Simulation summary

- Sr3Rh4Sb4 (I-43m): r²SCAN Sr 4d projected DOS at the Fermi level (states/eV per Sr atom) 0.25, Rh 4d projected DOS at the Fermi level (states/eV per Rh atom) 0.65, Sb 5s projected DOS at the Fermi level (states/eV per Sb atom) 0.026, Sb 5p projected DOS at the Fermi level (states/eV per Sb atom) 0.36
- Cu10In7 (C2/m): r²SCAN Cu 3d projected DOS at the Fermi level (states/eV per Cu atom) 0.065, In 5s projected DOS at the Fermi level (states/eV per In atom) 0.068, In 5p projected DOS at the Fermi level (states/eV per In atom) 0.28
- Sc4NiPd3 (P4/mmm): r²SCAN Sc 3d projected DOS at the Fermi level (states/eV per Sc atom) 0.64, Ni 3d projected DOS at the Fermi level (states/eV per Ni atom) 0.45, Pd 4d projected DOS at the Fermi level (states/eV per Pd atom) 0.18
- La6Ir3Sn (P2_1/m): r²SCAN La 5d projected DOS at the Fermi level (states/eV per La atom) 0.74, La 4f projected DOS at the Fermi level (states/eV per La atom) 0.067, Ir 5d projected DOS at the Fermi level (states/eV per Ir atom) 0.11, Sn 5s projected DOS at the Fermi level (states/eV per Sn atom) 0.013, Sn 5p projected DOS at the Fermi level (states/eV per Sn atom) 0.42
- CaAu5Al2 (Immm): r²SCAN Ca 3d projected DOS at the Fermi level (states/eV per Ca atom) 0.31, Au 5d projected DOS at the Fermi level (states/eV per Au atom) 0.075, Al 3p projected DOS at the Fermi level (states/eV per Al atom) 0.40
- Sc2NiGa (Fm-3m): r²SCAN Sc 3d projected DOS at the Fermi level (states/eV per Sc atom) 0.54, Ni 3d projected DOS at the Fermi level (states/eV per Ni atom) 0.53, Ga 4s projected DOS at the Fermi level (states/eV per Ga atom) 0.018, Ga 4p projected DOS at the Fermi level (states/eV per Ga atom) 0.42
- Rh3GeB (P4/mbm): r²SCAN Rh 4d projected DOS at the Fermi level (states/eV per Rh atom) 0.27, Ge 4s projected DOS at the Fermi level (states/eV per Ge atom) 0.002, Ge 4p projected DOS at the Fermi level (states/eV per Ge atom) 0.039, B 2p projected DOS at the Fermi level (states/eV per B atom) 0.017
- Ba2Cu2SbAs (P-6m2): r²SCAN+rVV10 Ba 5d projected DOS at the Fermi level (states/eV per Ba atom) 0.18, Cu 3d projected DOS at the Fermi level (states/eV per Cu atom) 0.029, Sb 5s projected DOS at the Fermi level (states/eV per Sb atom) 0.001, Sb 5p projected DOS at the Fermi level (states/eV per Sb atom) 0.15, As 4s projected DOS at the Fermi level (states/eV per As atom) 0.00, As 4p projected DOS at the Fermi level (states/eV per As atom) 0.027
- Ru2SnP (Pmmn): r²SCAN Ru 4d projected DOS at the Fermi level (states/eV per Ru atom) 0.77, Sn 5s projected DOS at the Fermi level (states/eV per Sn atom) 0.041, Sn 5p projected DOS at the Fermi level (states/eV per Sn atom) 0.23, P 3p projected DOS at the Fermi level (states/eV per P atom) 0.078
- NiAuZn2 (P4/mmm): r²SCAN Ni 3d projected DOS at the Fermi level (states/eV per Ni atom) 0.65, Au 5d projected DOS at the Fermi level (states/eV per Au atom) 0.069, Zn 3d projected DOS at the Fermi level (states/eV per Zn atom) 0.008
- CoPdGa2 (P4/mmm): r²SCAN Co 3d projected DOS at the Fermi level (states/eV per Co atom) 0.47, Pd 4d projected DOS at the Fermi level (states/eV per Pd atom) 0.21, Ga 4s projected DOS at the Fermi level (states/eV per Ga atom) 0.058, Ga 4p projected DOS at the Fermi level (states/eV per Ga atom) 0.18
- Ti4RuRh3 (P4/mmm): r²SCAN Ti 3d projected DOS at the Fermi level (states/eV per Ti atom) 1.08, Ru 4d projected DOS at the Fermi level (states/eV per Ru atom) 0.31, Rh 4d projected DOS at the Fermi level (states/eV per Rh atom) 0.72